Calculated properties

With HSE06-D3(BJ)//r²SCAN+rVV10, we obtain for the reaction O-AlCl2* + H2O → O-AlCl(OH)* + HCl (co-reactant's ligand exchange; following O-H* + AlCl3 → O-AlCl2* + HCl; the grafted Al is bonded to one O and one OH of the surface) on a-InGaZnO4 with 6.9 OH/nm² (1.16 nm² cell) (remark: not checked against measurements; one patch of a glass that a learned potential made) an E_ads before reaction (negative = bound) of -0.84 eV, a reaction energy after desorption of the gaseous product, relative to the separated reactants of 0.47 eV, a reaction energy from separated reactants to separated products, best site found of 0.35 eV, a pre-desorption reaction energy, from separated reactants to adsorbed products of -0.03 eV and an energy of desorption of the gaseous product of 0.50 eV.
With DFT (r2SCAN), we obtain for an In atom (bonded to 6 O at 2.10 to 2.28 Å) in amorphous InGaZnO_x (In/Ga/Zn molar ratio 3/1/1) (defect-free, quenched sample 1) (remark: such values missed their lab check, which had only other elements; a learned potential made the glass) a quadrupole coupling constant C_Q of ¹¹⁵In of -223 MHz and an electric field gradient asymmetry parameter of 0.49.
Calculations on an O atom (neighbours Ga at 1.85 Å (which has 4 O), Zn at 2.01 Å (4 O), Zn at 2.04 Å (3 O), Zn at 2.29 Å (4 O); 3.11 Å from the defect) at an O vacancy (charge 0; the missing O was bonded to 1 In and 2 Zn; nearest metals Zn at 1.6 Å, Zn at 1.7 Å, In at 1.9 Å, Zn at 3.0 Å and Zn at 3.0 Å) in amorphous InGaZnO_x (In/Ga/Zn molar ratio 1/3/6) with r²SCAN ΔSCF (remark: not checked against measurements; a learned potential made the glass) yield a core-electron binding energy shift ΔCEBE of O 1s from the O mean in the defect-free film of -0.20 eV.
With TASK, we obtain for interstitial C near the interface of SiO2 on the polar faces of 4H-SiC (4.2 Å into the 4H-SiC from interface 1, the Si face, (0001), of 4H-SiC against SiO2, bonded to 1 C + 2 Si at charge +2, bonded to 1 C + 3 Si at charge -2) (remark: one site in one model; its depth differs with its charge; the same calculation in HSE06 missed its lab check) a thermodynamic transition level ε(-1/-2) relative to the 4H-SiC valence band maximum of 2.91 eV.
Calculations on layered hexagonal (held flat) Ga0.75Sc0.25N with In on 12.5% of the cation sites (stress-free, one quasi-random Ga30Sc12In6N48 cell) with HSE06 on r²SCAN+rVV10 geometries (remark: not checked against measurements) yield a ΔEv relative to wurtzite (anion alignment) of 0.71 eV and a ΔEc relative to wurtzite (anion-aligned) of 0.01 eV.
Calculations on the reaction O-[C3H9Si]* + Hf(MeCp)2Me(OMe) → O-Hf(MeCp)2(OMe)* + [C3H9Si]Me (Hf(MeCp)2Me(OMe) = methoxo(methyl)bis(methylcyclopentadienyl)hafnium) at a full inhibitor layer of (dimethylamino)trimethylsilane (bound by SiMe3(NMe2) + H* → SiC3H9* + C2H7N; 2.5 per nm²) on a-HfO2 (6.7 OH/nm²) (1.19 nm² cell) with optB88-vdW//r²SCAN+rVV10 (remark: not checked against measurements; one patch of a glass that a learned potential made) yield a reaction energy to the adsorbed products, relative to the separated reactants of -0.74 eV and an overall energy change of reaction from isolated reactants to isolated products of -0.56 eV.
With RPBE, we obtain for interstitial H next to interstitial H in diamond-cubic Ge (Fd-3m) (at the measured lattice, charge 0, Cs symmetry) (remark: the cell may be too small) a bond length r(H–H) in the defect center (64-site supercell, one k point) of 0.762 Å.
Calculations on HgPPd5 (P4/mmm) (r2SCAN structure) with HSE06 + Boltzmann transport with a constant mean free path (remark: not checked against measurements) yield an orbital MR (B ⊥ I, Bλ = 100 T nm, three-axis average) of 1.5 %, an orbital MR (B ⊥ I, Bλ = 1000 T nm, three-axis average) of 43 %, an orbital magnetoresistance with field parallel to current (average of three axes, B times mean free path = 100 T nm) of 0.70 % and an orbital magnetoresistance with field parallel to current (average of three axes, B times mean free path = 1000 T nm) of 16 %.